DFT results

Task: estimate the MS2 result for LaB4C4 in P-6m2 (+1.2% biaxial strain in the (0001) plane).
Answer: volume per atom 13 Å3/atom

Task: estimate the N12-SX result for the niobium tin sulfide NbSn$_{2}$S$_{6}$ in C2/m.
Answer: DOS near E$_{F}$ (about ±0.2 eV) 0.111 states/eV per atom

Q: What does r2SCAN+rVV10 give for NiOBr in Pmmn?
A: The volume per atom is 16 Å3/atom.

Q: What does PET-OMat-S (machine-learned potential) give for ZrScTi$_{2}$Ni$_{8}$Al$_{4}$ in I4/mmm?
A: The heat of formation is -0.6 eV/atom.

Q: What does HSE06 give for cubic CsFeO$_{2}$ (remark: not the ground state)?
A: The total magnetic moment per atom is 1.2 μB/atom.

Q: What does r2SCAN give for Pt$_{7}$Co$_{4}$ intermetallic in P$\bar{1}$?
A: The volumetric mass density is 17.19 g/cm³, the mean distance to the closest neighbouring atom is 2.657 Å, the a-axis lattice constant is 4.680 Å, the b-axis lattice constant is 4.681 Å, the c-axis length is 7.202 Å and the average distance from the Co site to its 12 nearest neighbors is 2.704 Å.

Task: estimate the PBEsol result for the tungsten arsenide WAs$_{2}$ in C2/m (under biaxial strain of +0.8% in the (001) plane).
Answer: volume per atom 17 Å3/atom

Q: What does r2SCAN+D3(BJ)-ATM give for Hf4C3O in R-3m (on the lattice of Ti4C3O)?
A: The DOS near E$_{F}$ (about ±0.2 eV) is 0.227 states/eV per atom.